trigonal PbSnS2(10-10) (P-3m1, #164), 4.7 Å thin film by HSE -> electron affinity 3.8 eV
monoclinic KAs2(110) (C2/m, #12), 13.7 Å thin film by r²SCAN+D3(BJ)-ATM -> electron affinity 3.2 eV
tetragonal Cs2PtF4Cl2(100) (I4/mmm, #139), 7.0 Å thin film by MGGAC -> electron affinity 4.3 eV
cubic HfNH(110) (F-43m, #216), 7.0 Å thin film by HSE -> electron affinity 2.1 eV
monoclinic LaBS3(100) (P2_1/m, #11), 15.1 Å thin film by DFT-LDA -> electron affinity 4.2 eV
rhombohedral ordered BaS0.25Se0.75(11-20) (R-3m, #166), 6.9 Å thin film by r²SCAN+D4 -> electron affinity 2.2 eV
InGaSSe (Pmn21), (100) surface, 9.7 Å film by HISS -> electron affinity 4.4 eV
monoclinic RuInO4(001) (P2/c, #13), 7.8 Å thin film by HSE (remark: not the ground state) -> electron affinity 4.9 eV
BaAu3Bi3 (P63/m), (0001) surface, 7.2 Å film by HSE -> electron affinity 3.6 eV
monoclinic zirconium triselenide (ZrSe3) (P2_1/m, #11), isolated sheet, 1L by r²SCAN+D3(BJ) -> electron affinity 4.8 eV
triclinic Ba2PN3(001) (P-1, #2), 12.5 Å thin film by GGA-PBEsol -> electron affinity 1.5 eV
Sc2Te3 (R-3), (11-20) surface, 3.5 Å film by EV93 -> electron affinity 3.8 eV
RbNaCdO2, slab cut parallel to the (001) plane, ~7 Å thick, indexed on the ordered crystal's axes, outermost Rb replaced by Cs by DFT-LDA -> electron affinity 2.4 eV
orthorhombic PtSiS(100) (Pca2_1, #29), 11.5 Å thin film by WC (remark: doubtful: the k-points may have missed a band edge, or a crossing of bands) -> electron affinity 4.8 eV
tetragonal ScB4(100) (P4/mbm, #127), 3.5 Å thin film by HSE (remark: doubtful) -> electron affinity 4.1 eV
monoclinic Ni2Ge3O8(110) (C2/m, #12), 9.8 Å thin film by HSE03 -> electron affinity 4.2 eV
HgGa2Se2, slab cut parallel to the (010) plane, thickness ≈ 9 Å, indexed as {11-20} in the underlying hexagonal cell by sX-LDA -> electron affinity 4.3 eV
orthorhombic La2WN4(001) (Fddd, #70), 13.1 Å thin film by r²SCAN+SOC -> electron affinity 3.5 eV
ordered AlP0.5As0.5, slab cut parallel to the (110) plane, about 8 Å thick, with nitrogen in place of the outermost arsenic by HISS+SOC -> electron affinity 3.5 eV
melilite-type Be2Y2SiO7(100), 3.6 Å thin film by r²SCAN+D3(BJ) -> electron affinity 1.8 eV
tetragonal magnesium sulfate (MgSO4) (I4_1/amd, #141), (110) surface plane, 9.3 Å thin film by r²SCAN -> electron affinity 2.3 eV
orthorhombic Ti2VO6(100) (Pnnm, #58), 9.3 Å thin film by HSE12s (remark: doubtful: this k-mesh is coarse for a metal) -> electron affinity 4.4 eV
monoclinic ZnSb2(001) (P2_1/c, #14), 4.3 Å thin film by GGA-PBEsol -> electron affinity 4.4 eV
orthorhombic AgHgSI(010) (P2_12_12_1, #19), 3.8 Å thin film by HSE -> electron affinity 3.2 eV